Calculated properties

compound	space group	functional	remark	energy of formation [eV/atom]
IrPS	P213, cubic	DFT-LDA	-	-0.91
Cu3BiSe4	C2/m, monoclinic	GGA-PBEsol	-	-0.12
SrGaP	P4/nmm, tetragonal	vdW-DF-cx	doubtful: it includes the strain energy of another functional's geometry	-0.78
TiWSSe3	P3m1	rVV10	-	-0.73
Sc2SiSe	R-3m	optB88-vdW	-	-1.24
MgSc2CAs	P4/mmm, tetragonal	optB86b-vdW	-	-0.70
Mo2O2IBr3	P1, triclinic	rVV10	doubtful: it relaxed to a cell whose proportions differ from the given one's by over 8%	-1.25
SnSi5	P3m1, trigonal	GGA-PBEsol	-	0.10